Computed values

HSE06 gives Au3Ba2Ga (Pmm2, No. 25) a lowest optical phonon frequency at Γ (imaginary shown as negative) of 48.75 1/cm.
r2SCAN gives Cd2Zn (C2/m, No. 12) (using the Au2Zn cell parameters) a lowest optical phonon frequency at Γ (imaginary shown as negative) of 101.3 1/cm.